Simulation summary

Formula & Symmetry & Method & Remark & Barrier to splitting gaseous CO by a learned potential, which relaxed the structures [eV] \\
\hline
Co5Mn6Ge (0001) & P3m1 & PET-MAD, on structures that it relaxed and DFT didn't & on the Co side of (0001), with the saddle 1.45 eV below the gas & 0.00 \\